cubic gallium arsenide, interstitial carbon, charge 0, spin 1, about Cs symmetry, nucleus: As with 4 Ga at 2.43 to 2.45 Å, 3.48 Å from the atom with the most spin, mean of 4 alike
functional: r²SCAN on HSE06 geometries
remark: the isotropic part lacks core polarization; in a test radical the isotropic part was over 25% off the all-electron value
⁷⁵As isotropic hyperfine coupling constant a$_{iso}$: 34.1 MHz
b(⁷⁵As) (anisotropic hf term, A∥ = a + 2b): 5.27 MHz